DFT results

| Crystal | Space group | Case | expt. | Method | Remark | Calculated band gap [eV] |
|---|---|---|---|---|---|---|
| ZnSiCl$_6$ | - | 2D slab | - | HSE06@PBE | - | 5.36 |
| O3-type CoNaO$_2$ | - | - | - | GW (G0W0 from PBE) | - | 1.94 |
| 2H-SiC | - | +1% [0001] uniaxial strain, lateral dimensions fixed | unstrained SiC (2H, P63mc): band gap 3.3 eV | GFN1-xTB (tight binding) | - | 2.63 |
| GeSn$_2$N$_4$ | I$\bar{4}$2d | under 4 GPa pressure | - | PBE | - | 0.65 |
| CdO | P4/nmm | cell parameters taken from SnO | unstrained CdO (rock-salt, Fm-3m): band gap 0.8 eV (298 K, indirect) | HSEsol | - | 0.00 |
| ordered ZnS$_{0.5}$Se$_{0.5}$ | P$\bar{4}$m2 | (100)-plane biaxial strain: -1.5% | - | mBJ | - | 3.15 |
| MoNbSe$_4$ | P$\bar{6}$m2 | (0001)-plane biaxial strain: +1.5% | - | GFN1-xTB (tight binding) | doubtful: it relaxed to a cell whose proportions differ from the given one's by over 8% | 0.00 |
| MgSnTa2O8 | Amm2 | -1% biaxial strain in the (010) plane | - | r²SCAN0 | - | 4.62 |
| HgLi$_3$ | Fm$\bar{3}$m | - | - | PBE | - | 0.00 |
| FeMnSSe | R3m | +2.4% biaxial strain in the (10-10) plane, other dimensions held | - | PBEsol | - | 0.00 |
| Al3P2As | Cm | - | - | PBE | - | 1.52 |
| CsOs2O6 | Fd-3m | - | band gap 0 eV (β-pyrochlore, a metal, no gap) | rev-vdW-DF2 | - | 0.00 |
| CdLi$_2$SiTe$_4$ | I$\bar{4}$ | - | - | PBEsol+D3(BJ) | - | 1.62 |
| ordered Hf$_{0.25}$Zr$_{0.75}$O$_2$ | Amm2 | under 10 GPa pressure | - | LDA | - | 4.02 |
| ZnMg$_2$O$_3$ | I4/mmm | (001)-plane biaxial strain: +1.6% | - | optB88-vdW | - | 2.46 |
| WS$_2$ | P6$_3$/mmc | - | band gap 1.4 eV (bulk, indirect) | GFN1-xTB (tight binding) | - | 1.85 |